According to r²SCAN, the 197Au Mössbauer spectrum of CuAuGa2 (space group Imm2) has an Au quadrupole splitting of -1.04 mm/s, a gold electric field gradient (V_zz) of -9.29 ×10²¹ V/m² and an Au quadrupolar asymmetry parameter η_Q of 0.58. According to r2SCAN+rVV10, the 197Au Mössbauer spectrum of monoclinic La6AuS5 (space group C2/m) has an Au quadrupole splitting of -0.23 mm/s. At the r²SCAN level, the 193Ir Mössbauer spectrum of monoclinic Ir2Ga5 (space group C2/c) shows an Ir quadrupole splitting of -1.88 mm/s, an iridium electric field gradient (V_zz) of -11.6 ×10²¹ V/m² and an Ir quadrupolar asymmetry parameter η_Q of 0.57. At the r²SCAN level, the 197Au Mössbauer spectrum of orthorhombic TiAuSi2 (space group Cmcm) shows an Au quadrupole splitting of -1.84 mm/s, a gold electric field gradient (V_zz) of -16.9 ×10²¹ V/m² and an Au quadrupolar asymmetry parameter η_Q of 0.40.